Computed values

harmonic transition-state theory on rev-vdW-DF2 gives the reaction Mo(CH2CHCH2)Cp(CO)2* → Mo(CH2CHCH2)Cp(CO)* + CO* on Mo(110) precovered with 9.1 NH per nm² (1.75 nm² cell) (remark: this method missed its lab check on clean surfaces' barriers; the layer has a lower arrangement that the search missed; may be too fast, as any rise to the separated fragments isn't counted) a log10 k$_{fwd}$ (s⁻¹) at 200 °C of 1.4, a log10 k$_{fwd}$ (s⁻¹) at 300 °C of 3.5, a log10 k$_{fwd}$ (s⁻¹) at 400 °C of 5.1 and a log₁₀ of the reaction probability per gas-surface collision at 300 °C, without blocking by the layer of 0.0.